DFT (r2SCAN) run on Cu2SeS [I-42d], (211) surface finished: surface energy = 0.50 J/m²
DFT (r2SCAN) run on orthorhombic CuHf3InPt3Sn2 [Imm2], (021)-oriented surface finished: surface energy = 1.81 J/m²
r2SCAN+rVV10 run on tetragonal Au2S4SiZn [P-42c], (112)-oriented surface finished: surface energy = 0.40 J/m²
DFT (r2SCAN) run on hexagonal SiTcTi [P-62m], (10-11)-oriented surface finished: surface energy = 2.80 J/m²
DFT (r2SCAN) run on orthorhombic AlRu6Si2Ti3 [Immm], (100)-oriented surface finished: surface energy = 2.47 J/m²
DFT (r2SCAN) run on tetragonal Be2Ni5Ta [P4/nmm], (114)-oriented surface, no spin finished: surface energy = 2.55 J/m²
DFT (r2SCAN) run on Co3SbTe2 [Cmcm], (100) surface finished: surface energy = 0.75 J/m²
DFT (r2SCAN) run on hexagonal Hf3InN2 [P6_3/mmc], (10-10)-oriented surface finished: surface energy = 1.67 J/m²
DFT (r2SCAN) run on PaCo2Si2 [I4/mmm], (103) surface finished: surface energy = 1.88 J/m²
DFT (r2SCAN) run on trigonal C3Hf2Tl2Zr2 [P-3m1], (0001)-oriented surface finished: surface energy = 0.43 J/m²
r2SCAN+rVV10 run on trigonal As8SbSi2Te6Y [P3], (0001)-oriented surface finished: surface energy = 0.11 J/m²
DFT (r2SCAN) run on orthorhombic AlGaK2Se3Te [Cmmm], (010)-oriented surface finished: surface energy = 0.19 J/m²
DFT (r2SCAN) run on La4Sc4PSe10Br [P1], (01-1) surface finished: surface energy = 0.57 J/m²
r2SCAN+rVV10 run on orthorhombic CuIrTe2 [Pnnm], (120)-oriented surface finished: surface energy = 0.61 J/m²
DFT (r2SCAN) run on Li10Lu10O19 [P21/m], (001) surface finished: surface energy = 1.14 J/m²
r2SCAN+rVV10 run on Nb3W2Si3C [C2/m], (100) surface finished: surface energy = 2.58 J/m²
r2SCAN+rVV10 run on tetragonal AgAl2CuS4 [I-4], (101)-oriented surface finished: surface energy = 0.69 J/m²
DFT (r2SCAN) run on orthorhombic Fe2Ga5N7 [Imm2], (071)-oriented surface (remark: may be polar) finished: surface energy = 2.16 J/m²
DFT (r2SCAN) run on hexagonal N2NbRe2 [P6_3/mmc], (10-12)-oriented surface finished: surface energy = 2.55 J/m²
r2SCAN+rVV10 run on rhombohedral In4Mg3 [R-3], (3-2-12)-oriented surface finished: surface energy = 0.54 J/m²
DFT (r2SCAN) run on BaY2F8 [C2/m], (100) surface finished: surface energy = 0.56 J/m²
DFT (r2SCAN) run on orthorhombic CsNbO6Te [Imma], (101)-oriented surface (remark: may be polar) finished: surface energy = 1.07 J/m²
DFT (r2SCAN) run on PtCu2Be8Zn [R3m], (01-12) surface finished: surface energy = 2.11 J/m²
r2SCAN+D4 run on monoclinic H3LiO4Si [Pc], (010)-oriented surface finished: surface energy = 0.58 J/m²